Computed values

Ni3MnZrSc (01-12) surface [R3m] by DFT-r2SCAN => surface energy 1.98 J/m2
Mg3SbN [Pm-3m] by DFT-r2SCAN => volume 16.4 Å³/atom